Q: What does r²SCAN on HSE06 geometries give for the As vacancy in zinc-blende GaAs (charge 0, spin 1/2, about Cs symmetry, nucleus: As with 4 Ga at 2.45 to 2.46 Å, 6.28 Å from the atom with the most spin, mean of 2 alike) (remark: this charge is never the stable one; the isotropic part lacks core polarization; in a test radical the isotropic part was over 25% off the all-electron value)?
A: The isotropic part of the ⁷⁵As hyperfine interaction is 60.0 MHz and the ⁷⁵As dipolar hyperfine coupling A_dip (A∥ = A_iso + 2A_dip) is 5.38 MHz.